Q: What does r2SCAN+rVV10 give for europium(II) bromide [Fm-3m]?
A: The net magnetization is 2.33 μB/atom.

Task: estimate the r2SCANh result for Ba3SnTeS7 [P63].
Answer: net magnetization 0.00 μB/atom